Computed values

| formula | theory | remark | common logarithm of the doping limit per cubic centimetre |
|---|---|---|---|
| Be-doped BP (10^20.37 cm⁻³) grown at 1100 °C with an anion share of 0.6 | VASP (PBEsol) | in holes, at the solubility limit | 19.40 |
| Si, doped with 10^19.45 cm⁻³ Ga, grown at 1200 °C | VASP (PBEsol with hybrid band edges) | in holes, at the solubility limit | 20.04 |
| Ge-doped AlSb (10^18.7 cm⁻³) grown at 900 °C with an anion share of 0.4 | Our DFT code (r2SCAN) | in holes, at the solubility limit | 20.02 |
| Zn-doped GaAs (10^19.12 cm⁻³) grown at 1000 °C with an anion share of 0.42 | Our DFT code (r2SCAN) | in holes, at the solubility limit | 20.72 |
| P-doped ZnTe (10^17.62 cm⁻³) grown at 1000 °C with an anion share of 0 | VASP (PBEsol) | in holes, at the solubility limit | 20.41 |
| GaP–GaAs alloy (38% GaAs) doped with Be to 10^19.3 cm⁻³, grown at 1000 °C, anion share 0.5 and a hydrogen partial pressure of 10^−1 bar, with a post-growth anneal at 550 °C | Our DFT code (r2SCAN) | in holes, at the solubility limit | 20.51 |
| Tl-doped SnSe (10^19.3 cm⁻³) grown at 300 °C with an anion share of 1 | VASP (PBEsol) | in holes, at the solubility limit | 20.65 |
| ZnTe, doped with 10^17.6 cm⁻³ As, grown at 500 °C with anion share 0.1 | VASP (PBEsol with hybrid band edges) | in holes, at the solubility limit | 18.14 |